Zr2S3Se (Fmm2), at p = 12 GPa; GFN1-xTB (tight binding); calculated band gap: 0.0 eV
Ge2Ga2Te5 (P-3m1); HSE12s; calculated band gap: 0.0 eV
ZrTi2Ta6 (C2/m); DFT-HSE06; calculated band gap: 0.0 eV
MgAgCl3 (P-31m); PBE0; calculated band gap: 5.4 eV
Y2O3 (Ia-3), on the lattice of La2O3; DFT-HSE06; calculated band gap: 4.9 eV; vs experiment: unstrained Y2O3 (cubic, Ia-3): band gap 6.0 eV
Pb3STe2 (P-3m1); r²SCAN+rVV10; calculated band gap: 0.8 eV
CaCu2O3 (Pmmn), -1% (001) biaxial strain; DFT-HSE06; calculated band gap: 0.0 eV
Ga2F3 (C2/m); DFT-HSE06; calculated band gap: 3.2 eV